Relaxed structures from a DFT study of these cases:
- N on O's site with added H near the interface of amorphous HfO2 on amorphous InGa3Zn2O8
- N on O's site near the interface of amorphous HfO2 on amorphous InGa3Zn2O8

They can include metastable forms and reference structures, such as a clean host or a free molecule. Learned potentials proposed many of the starting structures, and made any amorphous part.

A periodic cell (Ga30HHf40In10NO159Zn20, charge +4), relaxed in r2SCAN:
261
Lattice="11 0 0 0 11 0 0 0 25.96" pbc="T T T"
Ga 0.9 4.826 0.219
O 0.618 1.26 0.385
Ga 1.854 9.285 0.562
O 4.556 5.69 0.698
O 0.685 7.884 0.727
O 4.337 10.949 0.672
O 10.269 5.779 0.936
O 3.516 8.418 0.917
Zn 4.788 1.864 0.99
In 9.749 2.39 1.11
O 7.669 9.915 1.339
Zn 7.277 0.815 1.729
O 1.852 5.463 1.715
O 7.234 5.839 1.665
Zn 7.13 7.925 1.811
In 9.772 9.815 1.86
O 1.016 10.282 1.918
Ga 1.41 1.241 2.124
O 6.234 2.582 2.141
Zn 5.763 4.545 2.067
Ga 4.537 9.733 2.111
O 3.166 1.976 2.163
Ga 0.513 6.744 2.275
O 9.131 7.771 2.304
O 0.609 2.985 2.38
O 9.324 0.826 2.501
Ga 8.924 5.535 2.513
In 3.476 6.734 2.466
O 8.902 3.665 2.556
Zn 2.666 3.792 2.696
O 5.266 8.029 2.848
O 5.786 0.015 3.014
O 1.701 7.825 3.174
O 4.281 4.871 3.356
O 3.344 10.119 3.461
Zn 7.571 2.8 3.626
O 10.599 5.746 3.558
Zn 4.072 0.965 3.675
Ga 1.5 9.632 3.719
Ga 0.209 4.027 3.882
O 1.178 0.705 4.038
O 10.326 9.616 4.03
O 8.164 6.038 4.237
In 10.098 0.773 4.515
In 9.11 7.899 4.472
Ga 6.775 10.594 4.482
O 1.941 4.233 4.566
Ga 5.5 7.833 4.689
O 7.145 8.83 4.684
O 3.49 6.87 4.857
O 8.037 0.927 4.954
O 10.263 2.925 5.019
O 6.648 3.508 5.106
Ga 3.514 5.017 5.141
O 3.722 1.87 5.271
Ga 7.234 5.159 5.505
O 1.663 9.364 5.604
O 5.889 6.375 5.698
O 5.922 0.155 6.021
In 1.939 1.128 5.982
Zn 5.101 2.826 6.118
Ga 2.794 8.037 6.066
O 4.608 8.654 6.342
O 9.768 7.858 6.455
O 10.826 0.296 6.583
Zn 0.016 9.305 6.643
Ga 7.482 1.048 6.767
Ga 10.51 3.324 6.782
O 4.118 4.454 6.818
Ga 4.766 10.329 7.135
O 1.146 2.615 7.243
O 7.929 5.199 7.247
O 10.518 5.08 7.278
Zn 5.673 7.196 7.378
O 3.072 10.99 7.449
O 6.332 2.272 7.56
O 9.144 2.265 7.572
Ga 9.144 6.578 7.604
O 2.066 7.456 7.67
O 8.322 10.718 7.839
Zn 0.996 5.881 8.001
Ga 9.944 0.582 8.244
O 7.39 7.612 8.275
In 7.741 3.569 8.558
Ga 4.264 4.605 8.703
O 0.401 9.811 8.688
O 5.768 10.348 8.688
Zn 1.867 2.443 8.925
O 4.569 6.591 8.861
Ga 7.469 9.382 8.884
Ga 2.215 10.265 8.91
Zn 5.498 1.473 9.171
O 3.826 2.817 9.198
O 10.202 6.892 9.2
O 2.369 5.396 9.395
Ga 2.869 7.34 9.397
O 6.075 4.582 9.578
O 3.484 9.116 9.612
O 2.038 0.7 10.021
O 7.206 2.031 10.03
Ga 10.752 8.65 10.012
O 9.882 0.97 10.098
In 6.358 6.619 10.129
O 8.969 9.261 10.173
O 8.909 4.145 10.392
O 0.969 3.001 10.581
Ga 9.583 5.866 10.647
O 1.38 7.787 10.609
O 6.441 8.781 10.56
Ga 4.898 9.869 10.644
O 4.957 0.679 10.88
Ga 8.248 0.901 11.026
Ga 1.711 4.626 10.973
Zn 0.508 0.471 11.141
In 3.388 1.949 11.209
Zn 7.179 3.572 11.292
O 8.13 6.763 11.255
O 3.358 4.031 11.646
O 0.098 5.335 11.586
O 4.851 6.717 11.708
Ga 7.996 8.725 11.703
In 10.212 3.084 11.915
O 0.159 9.647 11.882
H 4.588 7.643 11.98
O 7.743 10.649 12.274
O 4.446 9.255 12.4
O 8.185 2.149 12.493
Ga 1.189 8.087 12.484
N 6.059 4.41 12.663
Ga 4.03 5.359 12.653
O 10.965 1.345 12.845
O 2.822 0.969 12.934
O 2.313 6.399 12.943
O 10.637 7.386 13.268
O 1.218 3.673 13.39
O 7.651 8.268 13.435
Zn 10.393 10.475 13.475
O 9.58 4.287 13.568
Zn 5.873 8.877 13.619
Zn 3.29 10.216 13.619
Hf 0.287 5.49 13.734
O 6.537 4.26 13.781
Hf 7.513 0.893 14.087
O 2.023 8.691 14.125
Hf 1.574 1.91 14.164
O 4.177 5.313 14.508
Zn 9.005 7.582 14.538
O 9.01 10.781 14.819
O 5.848 2.011 14.873
Hf 3.108 7.098 14.903
O 0.622 0.04 15.029
O 4.942 7.979 15.084
O 6.167 10.478 15.101
O 8.611 2.22 15.311
O 9.849 5.97 15.31
O 3.301 2.533 15.368
Hf 8.717 4.214 15.412
O 1.499 5.79 15.405
Hf 5.033 3.795 15.468
O 3.178 10.629 15.542
O 0.672 2.405 15.998
Hf 4.729 0.684 16.25
Hf 10.095 1.046 16.162
O 6.907 4.731 16.258
O 7.9 7.739 16.301
Hf 1.409 9.587 16.32
Hf 6.217 8.899 16.507
O 2.669 7.89 16.688
O 10.885 7.992 16.679
Hf 0.18 5.973 16.922
O 9.898 4.263 17.039
Hf 2.27 2.954 17.213
O 4.365 3.913 17.295
O 10.449 10.412 17.351
O 6.12 1.359 17.634
O 4.935 9.99 17.662
O 5.459 7.418 17.776
Hf 9.207 8.604 17.766
O 3.594 1.55 17.863
O 1.636 4.706 17.942
Hf 6.82 5.997 17.906
O 7.601 9.852 17.884
O 9.598 1.728 18.003
O 2.186 10.093 18.02
Hf 3.551 8.245 18.524
O 1.215 1.976 18.658
O 8.381 6.912 18.745
Hf 5.323 2.851 18.887
Hf 10.429 3.454 18.934
O 10.772 5.879 18.93
O 6.073 4.811 19.212
O 1.654 7.726 19.218
Hf 6.574 0.115 19.339
Hf 10.15 0.238 19.34
Hf 2.783 0.499 19.459
O 3.714 6.372 19.53
O 10.128 8.972 19.502
O 8.853 4.335 19.835
O 7.017 2.18 19.873
Hf 1.712 5.756 19.896
O 4.769 1.007 20.04
O 3.494 9.546 20.13
O 0.898 10.872 20.31
O 8.404 10.909 20.271
O 4.206 3.458 20.438
O 10.031 1.992 20.491
O 0.719 3.983 20.465
Hf 9.464 6.231 20.485
Hf 0.892 8.854 20.727
O 6.247 9.746 20.924
O 2.489 1.647 21.199
Hf 4.637 5.342 21.162
O 0.306 6.828 21.311
Hf 7.787 3.308 21.381
O 8.258 7.589 21.384
Hf 0.66 2.247 21.623
O 2.616 5.644 21.718
O 6.585 4.896 21.81
O 5.32 7.171 21.936
Hf 4.488 9.088 21.922
Hf 8.175 9.569 21.869
O 10.325 9.509 22.013
Hf 4.303 2.059 22.103
O 9.022 5.221 22.232
O 2.347 8.453 22.158
O 6.315 2.204 22.522
O 4.328 10.995 22.561
O 4.239 4.024 22.901
Hf 7.204 6.593 22.886
O 8.777 2.696 23.048
Hf 1.676 6.766 23.136
O 0.532 3.438 23.199
O 0.501 0.897 23.271
O 7.196 8.634 23.461
O 8.705 10.682 23.554
Hf 10.714 10.15 23.865
Hf 9.68 4.328 23.963
O 0.338 8.187 23.976
O 4.341 8.911 24.041
O 3.228 1.718 24.063
Hf 7.164 2.135 24.448
O 5.852 5.925 24.421
O 3.157 6.353 24.4
O 0.348 5.755 24.505
O 8.626 6.368 24.506
Hf 3.953 10.845 24.596
O 6.107 0.264 24.696
Hf 1.313 2.164 24.72
Hf 4.176 4.446 24.835
O 1.949 10.252 24.97
O 8.072 3.851 25.149
Hf 7.51 9.906 25.178
O 5.453 2.963 25.396
Hf 10.213 7.313 25.413
Hf 4.691 7.425 25.376
O 2.369 3.805 25.518
O 10.722 3.454 25.568
O 9.629 9.343 25.576
Zn 7.26 5.474 25.767
O 8.252 1.189 25.913
O 6.404 8.262 25.938

A periodic cell (Ga30HHf40In10NO159Zn20, charge +2), relaxed in r2SCAN:
261
Lattice="11 0 0 0 11 0 0 0 25.96" pbc="T T T"
Ga 0.894 4.818 0.193
O 0.628 1.265 0.39
Ga 1.843 9.286 0.561
O 4.543 5.685 0.693
O 0.659 7.894 0.721
O 4.332 10.947 0.665
O 10.262 5.779 0.927
O 3.506 8.416 0.907
Zn 4.777 1.863 0.985
In 9.744 2.39 1.112
O 7.655 9.913 1.326
Zn 7.27 0.814 1.719
O 1.844 5.453 1.693
O 7.222 5.832 1.662
Zn 7.108 7.922 1.808
In 9.758 9.803 1.856
O 1.009 10.28 1.924
Ga 1.405 1.237 2.135
O 6.224 2.586 2.132
Zn 5.743 4.545 2.059
Ga 4.529 9.74 2.109
O 3.162 1.976 2.17
Ga 0.509 6.732 2.257
O 9.097 7.763 2.314
O 0.592 2.977 2.393
O 9.316 0.821 2.494
Ga 8.91 5.537 2.523
In 3.471 6.731 2.458
O 8.885 3.663 2.559
Zn 2.657 3.793 2.696
O 5.253 8.036 2.849
O 5.778 0.026 3.018
O 1.703 7.818 3.145
O 4.268 4.879 3.355
O 10.596 5.743 3.545
O 3.336 10.127 3.458
Zn 7.544 2.811 3.635
Zn 4.059 0.971 3.703
Ga 1.496 9.621 3.727
Ga 0.201 4.028 3.893
O 1.178 0.708 4.05
O 10.305 9.616 4.014
O 8.165 6.023 4.256
In 10.092 0.778 4.516
In 9.078 7.907 4.481
Ga 6.765 10.62 4.498
O 1.936 4.232 4.558
Ga 5.466 7.847 4.702
O 7.12 8.849 4.683
O 3.483 6.876 4.865
O 8.032 0.953 4.958
O 10.261 2.941 5.043
O 6.612 3.519 5.11
Ga 3.502 5.024 5.152
O 3.706 1.911 5.279
Ga 7.227 5.155 5.537
O 1.633 9.306 5.591
O 5.899 6.396 5.705
O 5.91 0.198 6.022
In 1.915 1.194 6.007
Ga 2.773 8.009 6.112
Zn 5.08 2.85 6.181
O 4.59 8.671 6.333
O 9.743 7.871 6.452
O 10.823 0.309 6.558
Zn 0.008 9.305 6.653
Ga 7.489 1.091 6.79
Ga 10.468 3.367 6.813
O 4.092 4.487 6.833
Ga 4.752 10.35 7.129
O 1.087 2.623 7.302
O 10.541 5.116 7.314
O 7.943 5.175 7.266
Zn 5.683 7.22 7.386
O 3.043 10.981 7.403
O 6.333 2.295 7.598
O 9.117 2.286 7.594
Ga 9.135 6.585 7.612
O 2.033 7.442 7.703
O 8.332 10.744 7.836
Ga 9.968 0.599 8.241
Zn 0.946 5.876 8.248
O 7.405 7.632 8.258
In 7.711 3.585 8.677
Ga 4.245 4.656 8.75
O 0.367 9.851 8.666
O 5.767 10.369 8.663
O 4.565 6.649 8.845
Ga 7.451 9.404 8.873
Ga 2.194 10.317 8.9
Zn 1.841 2.618 8.985
Zn 5.494 1.507 9.209
O 3.826 2.856 9.168
O 10.181 6.91 9.211
Ga 2.867 7.375 9.423
O 6.035 4.622 9.57
O 2.396 5.463 9.559
O 3.46 9.16 9.598
O 2.006 0.769 9.968
Ga 10.717 8.693 10.004
O 9.942 1.024 10.091
O 7.206 2.022 10.113
In 6.339 6.627 10.149
O 8.942 9.326 10.169
O 8.885 4.141 10.438
O 6.414 8.797 10.531
O 1.333 7.855 10.575
O 1.218 3.133 10.736
Ga 9.553 5.868 10.668
Ga 4.871 9.885 10.652
O 4.879 0.691 10.85
Ga 8.312 0.862 11.024
Zn 0.57 0.464 11.165
In 3.364 2.039 11.211
O 8.122 6.817 11.226
Ga 1.9 4.825 11.347
Zn 7.195 3.414 11.571
O 0.044 5.322 11.583
O 3.581 4.08 11.7
O 4.804 6.71 11.686
Ga 7.956 8.745 11.7
In 10.316 3.098 11.847
O 0.129 9.668 11.878
H 4.562 7.618 12.022
O 7.683 10.635 12.253
O 4.419 9.243 12.386
O 8.38 2.035 12.523
Ga 1.119 8.066 12.465
Ga 4.662 5.152 12.672
O 0.051 1.37 12.836
O 2.111 6.378 12.831
O 2.815 0.953 12.897
N 6.146 4.076 12.992
O 10.536 7.415 13.254
O 1.33 3.76 13.355
O 7.588 8.269 13.418
Zn 10.457 10.509 13.491
O 9.672 4.19 13.57
Zn 5.831 8.909 13.635
Zn 3.255 10.211 13.594
Hf 0.227 5.525 13.722
Hf 7.557 0.866 14.091
Hf 1.64 1.987 14.13
O 1.998 8.668 14.086
O 6.896 4.533 14.151
O 4.179 5.32 14.481
Zn 8.923 7.565 14.517
Hf 3.093 7.031 14.811
O 9.063 10.766 14.816
O 5.92 1.923 14.914
O 0.684 0.047 15.038
O 4.914 7.963 15.075
O 6.187 10.439 15.107
O 8.645 2.198 15.321
O 3.37 2.435 15.328
Hf 5.296 3.824 15.315
Hf 8.658 4.213 15.32
O 9.797 5.97 15.295
O 1.474 5.795 15.375
O 3.245 10.543 15.53
O 0.728 2.434 15.959
Hf 10.15 1.066 16.143
Hf 4.723 0.727 16.191
O 7.879 7.743 16.3
Hf 1.443 9.549 16.268
O 6.958 4.615 16.532
Hf 6.181 8.875 16.501
O 2.693 7.852 16.637
O 10.887 7.98 16.664
Hf 0.163 5.948 16.897
O 9.933 4.252 17.015
Hf 2.357 2.994 17.142
O 4.44 3.849 17.182
O 10.424 10.413 17.342
O 6.111 1.312 17.634
Hf 9.207 8.604 17.728
O 4.939 9.947 17.734
O 3.601 1.54 17.834
O 5.437 7.385 17.766
O 1.683 4.734 17.912
O 7.595 9.839 17.885
O 9.623 1.729 17.989
Hf 6.807 5.979 17.984
O 2.182 10.076 17.986
Hf 3.551 8.247 18.474
O 1.265 2.029 18.622
O 8.399 6.918 18.749
Hf 5.313 2.854 18.826
Hf 10.445 3.454 18.882
O 10.782 5.858 18.917
O 1.641 7.714 19.18
Hf 6.521 0.077 19.295
Hf 10.094 0.22 19.322
O 5.998 4.841 19.312
Hf 2.747 0.515 19.407
O 3.71 6.391 19.528
O 10.119 8.965 19.488
O 6.991 2.183 19.846
O 8.848 4.335 19.814
Hf 1.722 5.748 19.86
O 4.736 0.992 20.024
O 3.408 9.533 20.135
O 0.86 10.886 20.259
O 8.354 10.901 20.267
O 4.171 3.43 20.395
O 10.008 1.989 20.473
O 0.715 3.98 20.454
Hf 9.478 6.225 20.463
Hf 0.914 8.863 20.671
O 6.213 9.699 20.908
Hf 4.652 5.314 21.116
O 2.463 1.613 21.198
Hf 7.788 3.282 21.341
O 0.314 6.833 21.288
O 8.249 7.571 21.378
Hf 0.642 2.246 21.593
O 2.619 5.628 21.695
O 6.593 4.864 21.831
Hf 8.152 9.55 21.842
O 5.313 7.146 21.93
Hf 4.456 9.065 21.893
Hf 4.297 2.03 22.048
O 10.316 9.507 21.983
O 9.04 5.221 22.223
O 2.325 8.443 22.161
O 6.309 2.17 22.503
O 4.317 10.972 22.547
O 4.236 3.99 22.871
Hf 7.194 6.574 22.87
O 8.767 2.681 23.029
Hf 1.663 6.75 23.094
O 0.519 3.421 23.189
O 0.482 0.886 23.261
O 7.187 8.618 23.455
O 8.685 10.666 23.535
Hf 10.692 10.135 23.829
Hf 9.67 4.311 23.94
O 0.32 8.173 23.957
O 4.33 8.895 24.026
O 3.217 1.697 24.052
Hf 7.152 2.125 24.425
O 5.838 5.91 24.418
O 3.145 6.336 24.379
O 0.339 5.745 24.489
O 8.61 6.36 24.502
Hf 3.948 10.833 24.58
O 6.1 0.252 24.687
Hf 1.306 2.143 24.703
Hf 4.168 4.431 24.794
O 1.945 10.245 24.967
O 8.054 3.845 25.124
Hf 7.497 9.886 25.161
O 5.441 2.953 25.382
Hf 10.203 7.303 25.392
Hf 4.672 7.411 25.361
O 2.362 3.795 25.492
O 10.71 3.446 25.561
O 9.61 9.331 25.56
Zn 7.25 5.464 25.763
O 8.244 1.194 25.904
O 6.386 8.25 25.932

A periodic cell (Ga30HHf40In10NO159Zn20, charge +3, net moment 1 μB), relaxed in r2SCAN:
261
Lattice="11 0 0 0 11 0 0 0 25.96" pbc="T T T"
Ga 0.893 4.815 0.205
O 0.624 1.262 0.389
Ga 1.844 9.286 0.563
O 4.545 5.684 0.694
O 0.667 7.889 0.719
O 4.332 10.947 0.667
O 10.263 5.776 0.927
O 3.507 8.418 0.909
Zn 4.78 1.861 0.99
In 9.744 2.389 1.113
O 7.661 9.912 1.329
Zn 7.271 0.813 1.724
O 1.847 5.456 1.7
O 7.228 5.837 1.662
Zn 7.118 7.924 1.807
In 9.765 9.809 1.857
O 1.012 10.281 1.925
Ga 1.408 1.24 2.133
O 6.227 2.587 2.135
Zn 5.752 4.547 2.064
Ga 4.532 9.739 2.11
O 3.164 1.977 2.169
Ga 0.51 6.738 2.262
O 9.115 7.769 2.307
O 0.598 2.981 2.387
O 9.319 0.823 2.495
Ga 8.917 5.534 2.519
In 3.471 6.734 2.462
O 8.888 3.663 2.558
Zn 2.667 3.794 2.699
O 5.257 8.035 2.845
O 5.782 0.026 3.017
O 1.703 7.822 3.152
O 4.276 4.883 3.358
O 10.6 5.744 3.547
O 3.341 10.125 3.46
Zn 7.55 2.806 3.633
Zn 4.062 0.969 3.697
Ga 1.501 9.625 3.729
Ga 0.213 4.031 3.889
O 1.183 0.71 4.048
O 10.314 9.621 4.022
O 8.169 6.033 4.246
In 10.098 0.783 4.513
In 9.087 7.911 4.473
Ga 6.771 10.617 4.494
O 1.946 4.231 4.564
Ga 5.472 7.849 4.693
O 7.126 8.847 4.682
O 3.485 6.879 4.867
O 8.037 0.952 4.955
O 10.274 2.942 5.038
O 6.627 3.519 5.112
Ga 3.511 5.028 5.153
O 3.715 1.901 5.279
Ga 7.231 5.163 5.519
O 1.647 9.322 5.599
O 5.896 6.392 5.694
O 5.923 0.19 6.027
In 1.924 1.186 6.004
Ga 2.78 8.016 6.11
Zn 5.089 2.847 6.163
O 4.598 8.675 6.336
O 9.755 7.875 6.446
O 10.83 0.316 6.562
Zn 0.008 9.317 6.638
Ga 7.494 1.087 6.782
Ga 10.491 3.363 6.804
O 4.104 4.48 6.835
Ga 4.761 10.353 7.133
O 1.104 2.62 7.305
O 10.555 5.111 7.318
O 7.95 5.193 7.251
Zn 5.696 7.233 7.368
O 3.058 10.993 7.417
O 6.337 2.295 7.59
O 9.131 2.287 7.582
Ga 9.162 6.581 7.596
O 2.055 7.437 7.707
O 8.339 10.75 7.842
Ga 9.975 0.607 8.242
Zn 0.975 5.873 8.227
O 7.41 7.639 8.259
In 7.727 3.589 8.622
Ga 4.275 4.655 8.74
O 0.379 9.854 8.668
O 5.772 10.372 8.676
O 4.587 6.638 8.832
Ga 7.465 9.411 8.872
Ga 2.204 10.314 8.9
Zn 1.861 2.616 8.982
Zn 5.502 1.52 9.213
O 3.843 2.865 9.191
O 10.203 6.913 9.2
Ga 2.89 7.372 9.424
O 6.072 4.621 9.598
O 2.42 5.463 9.569
O 3.471 9.158 9.602
O 2.008 0.759 9.981
Ga 10.732 8.686 9.992
O 9.942 1.032 10.1
O 7.227 2.034 10.087
In 6.365 6.65 10.116
O 8.959 9.317 10.167
O 8.956 4.135 10.379
O 6.434 8.804 10.541
Ga 9.582 5.871 10.648
O 1.346 7.847 10.582
Ga 4.89 9.896 10.637
O 1.249 3.129 10.745
O 4.902 0.702 10.867
Ga 8.308 0.878 11.027
Zn 0.556 0.443 11.16
In 3.353 2.017 11.212
O 8.142 6.802 11.22
Ga 1.913 4.827 11.334
Zn 7.317 3.496 11.452
O 0.057 5.317 11.591
O 4.786 6.739 11.647
Ga 7.98 8.741 11.697
O 3.584 4.049 11.759
In 10.346 3.102 11.854
O 0.128 9.657 11.888
H 4.556 7.652 11.993
O 7.724 10.637 12.262
O 4.429 9.248 12.377
O 8.307 2.073 12.524
Ga 1.126 8.059 12.462
Ga 4.612 5.212 12.648
O 0.025 1.359 12.836
N 6.379 4.461 12.794
O 2.132 6.348 12.835
O 2.824 0.961 12.924
O 10.555 7.41 13.271
O 1.278 3.723 13.386
O 7.597 8.254 13.412
Zn 10.417 10.493 13.484
O 9.621 4.21 13.558
Zn 5.84 8.898 13.617
Zn 3.26 10.203 13.588
Hf 0.221 5.51 13.728
Hf 7.528 0.878 14.085
Hf 1.611 1.948 14.149
O 6.796 4.449 14.061
O 2.016 8.651 14.077
O 4.204 5.281 14.462
Zn 8.947 7.586 14.527
Hf 3.083 7.03 14.815
O 9.027 10.769 14.815
O 5.853 1.977 14.862
O 0.646 0.03 15.031
O 4.914 7.944 15.054
O 6.162 10.454 15.098
O 8.612 2.199 15.325
Hf 8.654 4.205 15.339
O 9.79 5.958 15.297
O 3.343 2.489 15.371
O 1.471 5.789 15.381
Hf 5.145 3.799 15.451
O 3.199 10.573 15.522
O 0.698 2.403 15.98
Hf 4.712 0.691 16.208
Hf 10.113 1.047 16.151
O 7.882 7.74 16.287
Hf 1.421 9.546 16.281
O 6.91 4.628 16.46
Hf 6.18 8.865 16.489
O 2.685 7.854 16.628
O 10.873 7.971 16.665
Hf 0.148 5.941 16.902
O 9.897 4.241 17.012
Hf 2.292 2.957 17.191
O 4.378 3.89 17.27
O 10.418 10.401 17.343
O 6.097 1.331 17.622
Hf 9.193 8.597 17.739
O 4.921 9.955 17.677
O 3.584 1.529 17.849
O 5.437 7.384 17.763
O 1.639 4.709 17.921
O 7.576 9.831 17.876
O 9.596 1.717 17.993
Hf 6.794 5.966 17.979
O 2.171 10.066 17.991
Hf 3.536 8.23 18.481
O 1.22 1.984 18.643
O 8.373 6.911 18.747
Hf 5.301 2.831 18.872
Hf 10.408 3.448 18.9
O 10.758 5.86 18.915
O 1.634 7.708 19.184
Hf 6.54 0.08 19.306
Hf 10.115 0.22 19.327
O 6.001 4.822 19.304
Hf 2.757 0.486 19.432
O 3.696 6.371 19.52
O 10.111 8.957 19.489
O 8.823 4.331 19.812
O 6.993 2.171 19.855
Hf 1.704 5.742 19.871
O 4.745 0.987 20.027
O 3.448 9.525 20.118
O 0.871 10.862 20.279
O 8.369 10.893 20.258
O 4.165 3.427 20.423
O 0.697 3.974 20.449
O 10.004 1.983 20.48
Hf 9.46 6.221 20.471
Hf 0.889 8.843 20.69
O 6.221 9.713 20.905
Hf 4.637 5.315 21.134
O 2.464 1.612 21.195
O 0.3 6.821 21.292
Hf 7.775 3.286 21.363
O 8.244 7.57 21.38
Hf 0.641 2.241 21.6
O 2.606 5.624 21.698
O 6.579 4.869 21.834
Hf 8.153 9.552 21.85
O 5.307 7.148 21.926
Hf 4.462 9.066 21.9
O 10.31 9.497 21.991
Hf 4.285 2.034 22.081
O 2.33 8.437 22.147
O 9.026 5.206 22.218
O 6.302 2.179 22.508
O 4.315 10.972 22.55
O 4.229 4 22.887
Hf 7.189 6.577 22.878
O 8.762 2.68 23.038
Hf 1.666 6.749 23.11
O 0.518 3.422 23.187
O 0.482 0.885 23.261
O 7.18 8.621 23.452
O 8.688 10.666 23.537
Hf 10.695 10.134 23.839
Hf 9.669 4.314 23.948
O 0.326 8.173 23.959
O 4.327 8.894 24.027
O 3.216 1.698 24.051
Hf 7.15 2.126 24.436
O 5.84 5.915 24.42
O 3.146 6.34 24.386
O 0.339 5.743 24.492
O 8.615 6.359 24.496
Hf 3.945 10.829 24.585
O 6.098 0.252 24.686
Hf 1.303 2.146 24.707
Hf 4.167 4.436 24.815
O 1.942 10.245 24.967
O 8.056 3.846 25.133
Hf 7.499 9.892 25.166
O 5.44 2.953 25.387
Hf 10.206 7.303 25.397
Hf 4.676 7.415 25.369
O 2.36 3.793 25.499
O 10.71 3.445 25.56
O 9.615 9.332 25.56
Zn 7.253 5.467 25.765
O 8.242 1.189 25.905
O 6.39 8.254 25.932
